First-principles data

[HSE06] Cd2Pb2STe3 (space group P3m1), on the lattice of Cd2Hg2STe3: calculated band-gap energy = 1.03 eV
[r²SCAN] Pb3Si5Ge8 (space group R3m, no. 160), lattice fixed to that of Sn3Si5Ge8: electronic DOS in a window of about ±0.4 eV centered on the Fermi energy = 0.127 states/eV per atom